PBEsol on HSE06 geometries run on zinc-blende GaAs, Cr replacing Ga, charge 0, spin 3/2, about C3v symmetry, nucleus: As with 4 Ga at 2.45 Å, 6.25 Å from the atom with the most spin, mean of 3 alike (remark: rough, as it's sensitive to the k-mesh) finished: ⁷⁵As nuclear quadrupole coupling constant = 6.20 MHz